Task: estimate the r2SCAN ΔSCF on r2SCAN+rVV10 geometries result for a surface Ru atom (bonded to H and 9 Ru, and to C of the adsorbate; 1.2 Å below the adsorbate-free surface's top heavy atom) beside reacted AlMe3 (split into C2H6Al (on O and Ru) and CH3 (on Ru)) on (2×2)-O_hcp/Ru(0001) at θ_O = 0.25 (adsorption density 0.99 nm⁻²) (remark: its lab check passed, but had no case like this; other products may be lower).
Answer: core-level Ru 3d5/2 binding energy (from the Fermi level, calibrated to one measured line) 279.64 eV, core-level Ru 3d5/2 binding-energy shift (relative to the substrate's own line) -0.35 eV, initial-state part of the Ru 3d5/2 shift (relative to the substrate's own line) -0.32 eV and final-state (screening) part of the Ru 3d5/2 shift (relative to the substrate's own line) -0.03 eV